WZrSi2 [Pmmm] was studied in DFT (LDA), where its energy of formation equals -0.21 eV/atom.
Within PBE+D3(BJ), BiSbTe3 [R3m] is found to have an energy of formation of -0.18 eV/atom.
olivine lithium ferrophosphate was studied in DFT-PBE (remark: not the ground state), where its energy of formation equals -1.96 eV/atom. In experiments on LiFePO4 (Pnma), the formation enthalpy is -1616 kJ/mol, or -2.393 eV/atom (triphylite, 298 K).
Within MACE-MPA-0 (machine-learned potential), In3HfN4 [Pm-3m] is found to have an energy of formation of -0.14 eV/atom.
NiAs-type nickel monoselenide was studied in DFT-PBE (remark: doubtful: it includes the strain energy of another functional's geometry), where its energy of formation equals -0.12 eV/atom. Experimentally, NiSe (phase not stated) has a formation enthalpy of -74.893 kJ/mol.
Within PET-OMat-S (machine-learned potential), NiCoTi2Si2 [P2_1/m] is found to have an energy of formation of -0.82 eV/atom.
Within PBE+D3(BJ), WHf2TiS5Se3 [Pm] is found to have an energy of formation of -1.10 eV/atom.
PbNa6O5 [I4mm] was studied in MACE-MPA-0 (machine-learned potential), where its energy of formation equals -1.40 eV/atom.